Li₂NpPuN₄ (space group I4̄m2); r²SCAN; other spins edge below the valence band top: 0.81 eV; other spins edge above the conduction band bottom: 0.92 eV
C₂₆H₁₆CuN₄O₄ (space group P1̄); r2SCAN+rVV10; other spins edge below the valence band top: 0.67 eV; other spins edge above the conduction band bottom: 0.02 eV